With r²SCAN+rVV10, we obtain for Se-site As in cristobalite-like GeSe2 in No. 122 a distance from the As atom to its nearest neighbour, Ge (charge +1) of 2.51 Å, a displacement of the As atom from the lattice site (charge +1) of 0.77 Å, a distance from the As atom to its nearest neighbour, Ge (charge 0) of 2.44 Å, a displacement of the As atom from the lattice site (charge 0) of 0.23 Å, a distance from the As atom to its nearest neighbour, Ge (charge -1) of 2.35 Å and a displacement of the As atom from the lattice site (charge -1) of 0.17 Å.